{"formula": "low-density non-crystalline InGaZnO4 (mass density 5.24 g/cm³)", "case": "H atom (neighbours Zn at 1.79 Å (which has 3 O), In at 1.94 Å (5 O); nearest O at 2.73 and 2.86 Å) at an O vacancy holding one H (charge +1; as H on metal; the missing O was bonded to 1 In, 1 Ga and 1 Zn; nearest metals Zn at 1.8 Å, In at 2.0 Å, Ga at 2.8 Å, Zn at 3.0 Å and Zn at 3.3 Å)", "xc": "r2SCAN", "remark": "such values missed their lab check, which had only other elements; a learned potential made the glass; the structure isn't a minimum in HSE06", "²H quadrupole coupling constant C_Q [MHz]": 0.055, "electric-field-gradient (EFG) asymmetry η": 0.10}
{"formula": "Ga2O3 in the amorphous phase", "case": "H atom (of a hydroxyl; nearest O at 0.970 and 2.25 Å; its O has Ga at 1.86 Å (which has 5 O), Ga at 1.95 Å (5 O)) at interstitial H (charge +1; as a hydroxyl; nearest metals Ga at 2.3 Å, Ga at 2.3 Å, Ga at 2.8 Å, Ga at 2.8 Å and Ga at 3.2 Å)", "xc": "HSE06 on r2SCAN geometries", "remark": "such values missed their lab check, which had only other elements; a learned potential made the glass", "²H quadrupole coupling constant C_Q [MHz]": 0.285, "electric-field-gradient (EFG) asymmetry η": 0.07}